Simulation summary

We ran B1WC on TiSiO4 (P21, monoclinic) (lattice fixed to that of SiGeO4) and found that its calculated smallest direct gap is 5.322 eV.

We ran PBEsol+DMFT on Co2As (I4/mmm, tetragonal) and found that its calculated band gap is 0.00 eV.

We ran r²SCAN on In2B2P3Sb (R3m, rhombohedral) and found that its volume is 20.2 Å³ per atom.

When RhCo5 (C2/m, monoclinic) is calculated with SevenNet-l3i5 (machine-learned potential), the lowest optical phonon at the zone centre (negative if imaginary) is 75.96 cm⁻¹.

We ran r²SCAN on Cr7Ga (I4/mmm) (remark: doubtful) and found that its transverse speed of sound in a polycrystal is 4.168 km/s and its elastic Debye temperature is 574.8 K.

We ran PBEsol+DMFT on YCo2Al2 (I4/mmm, tetragonal) and found that its largest lasting moment of a d shell in the paramagnet is 0.199 μB, its largest instantaneous moment of a d shell is 1.408 μB and its mass enhancement of the quasiparticles is 1.318.

When La2InO2 (I4/mmm, tetragonal) ((001) biaxial strain, ε = +0.8%) is calculated with GGA-PBEsol, the calculated band gap is 0.00 eV.

In experiments on unstrained CdTe (F-43m), the refractive index is 2.74 (single crystal, average index). When cinnabar CdTe (+1.2% shear, axes [11-20] and [0001]) is calculated with GGA-PBEsol, the onset of strong absorption (10 per μm) is 2.088 eV, the reflectance at 589 nm is 42.98 %, the refractive index at 589 nm is 4.751, the extinction coefficient at 589 nm is 0.504, the refractive index at 193 nm is 1.081 and the extinction coefficient at 193 nm is 1.967.